First-principles data

Compound	Symmetry	Method	Remark	Minimum Au–neighbor distance d_min [angstrom]
AuBiSn₂	P2₁/m	GGA-PBEsol	-	2.891
AuSn	R-3m	GGA-PBEsol	doubtful	2.833
Au₅In	P2/m	r²SCAN	-	2.877